At the r2SCAN-D4//ωB97X-D3(BJ) level, the gas-phase protolysis SiCl3OCH3 + CH3OH → SiCl2(OCH3)2 + HCl shows a Δ_rH(298 K) of -27.3 kJ mol⁻¹.

At the PW6B95-D3(BJ)//ωB97X-D3(BJ) level, the ligand exchange Cu(acac)2 + SiH2I2 → Cu(acac)I + SiH2IOC(CH3)(CHC(CH3)(O)) in the gas phase (acac: acetylacetonate) (remark: not checked against measurements) shows a Δ_rH(298 K) of -11.4 kJ mol⁻¹.

At the PW6B95-D3(BJ)//ωB97X-D3(BJ) level, ZrCl3F + HF → ZrCl2F2 + HCl (gas-phase protonolysis) (remark: the same calculation in ωB97M-V missed its lab check on transition metals' reaction enthalpies) shows a Δ_rH(298 K) of -20.6 kJ mol⁻¹.

At the CCSD(T)//ωB97X-D3(BJ) level, the silylation channel of the gas-phase AlF3 + Si2Cl6 reaction leading to Al(SiCl3)F2 + SiCl3F (remark: not checked against measurements) shows a Δ_rH(298 K) of 30.3 kJ mol⁻¹.

According to ωB97M-V//ωB97X-D3(BJ), the homogeneous gas reaction in which RuOF4 and GeH4 swap ligands to yield RuH(O)F3 and GeH3F (remark: not checked against measurements; a species has a lower, rearranged form) has a Δ_rH(298 K) of -95.5 kJ mol⁻¹, a ΔG of reaction at 100 °C and 1 bar of -106.8 kJ mol⁻¹, a ΔG of reaction at 200 °C and 1 bar of -109.8 kJ mol⁻¹, a ΔG of reaction at 300 °C and 1 bar of -112.8 kJ mol⁻¹ and a ΔG of reaction at 400 °C and 1 bar of -115.8 kJ mol⁻¹.

At the r2SCAN-D4//ωB97X-D3(BJ) level, the gas-phase ligand exchange Ti(CH3)Cl3 + AlCl3 → TiCl4 + Al(CH3)Cl2 (remark: not checked against measurements) shows a Δ_rH(298 K) of -24.7 kJ mol⁻¹.

According to PBE0-D3(BJ)//ωB97X-D3(BJ), Pt(CH2CHCH2)2 + N2O → PtO(CH2CHCH2)2 + N2 (O transfer, gas phase) (remark: the same calculation in ωB97M-V missed its lab check on transition metals' reaction enthalpies; a species has a lower, rearranged form) has a Δ_rH(298 K) of 34.7 kJ mol⁻¹.

According to PW6B95-D3(BJ)//ωB97X-D3(BJ), the homogeneous gas reaction in which InH2F and SiH4 swap ligands to yield InH3 and SiH3F (remark: not checked against measurements) has a Δ_rH(298 K) of -43.8 kJ mol⁻¹.

At the ωB97M-V//ωB97X-D3(BJ) level, the gas-phase oxidative addition Ru(CH2CHCH2)2 + CH3CH2I → Ru(CH2CHCH2)2(C2H5)I (remark: this method missed its lab check on transition metals' reaction enthalpies; the path may end in a higher isomer of the product) shows a Δ_rH(298 K) of -153.9 kJ mol⁻¹, a ΔG of reaction at 100 °C and 1 bar of -78.7 kJ mol⁻¹, a ΔG of reaction at 200 °C and 1 bar of -58.5 kJ mol⁻¹, a ΔG of reaction at 300 °C and 1 bar of -38.4 kJ mol⁻¹ and a ΔG of reaction at 400 °C and 1 bar of -18.5 kJ mol⁻¹.

According to r2SCAN-D4//ωB97X-D3(BJ), the gas-phase ligand exchange Sb(N(CH3)2)3 + SiH2Cl2 → Sb(N(CH3)2)2Cl + SiH2ClN(CH3)2 (remark: not checked against measurements) has a Δ_rH(298 K) of -63.2 kJ mol⁻¹.

According to ωB97M-V//ωB97X-D3(BJ), the homogeneous gas reaction in which Si(CH3)2(OCH3)2 and Al(CH3)3 swap ligands to yield Si(CH3)3(OCH3) and Al(CH3O)(CH3)2 (remark: not checked against measurements) has a Δ_rH(298 K) of -25.4 kJ mol⁻¹, a ΔG of reaction at 100 °C and 1 bar of -28.2 kJ mol⁻¹, a ΔG of reaction at 200 °C and 1 bar of -29.4 kJ mol⁻¹, a ΔG of reaction at 300 °C and 1 bar of -30.7 kJ mol⁻¹ and a ΔG of reaction at 400 °C and 1 bar of -32.1 kJ mol⁻¹.

At the ωB97M-V//ωB97X-D3(BJ) level, the gas-phase protolysis TaH3Cp2 + CH3OH → TaH3(CH3O)Cp + CpH (remark: this method missed its lab check on transition metals' reaction enthalpies) shows a Δ_rH(298 K) of 74.3 kJ mol⁻¹, a ΔG of reaction at 100 °C and 1 bar of 58.7 kJ mol⁻¹, a ΔG of reaction at 200 °C and 1 bar of 55.0 kJ mol⁻¹, a ΔG of reaction at 300 °C and 1 bar of 51.5 kJ mol⁻¹ and a ΔG of reaction at 400 °C and 1 bar of 48.0 kJ mol⁻¹.